First-principles data

## Ti₃Cu₄ (I4/mmm), under biaxial strain of -1% in the (001) plane
PBEsol results
wavenumber of the lowest-lying optical phonon at the Brillouin zone centre (negative if imaginary): 117.4 cm^-1

## half-Heusler CoNbSb (F-43m), on the lattice of CoZnSb
PBEsol results
net magnetic moment μ: 0.00 μ_B/atom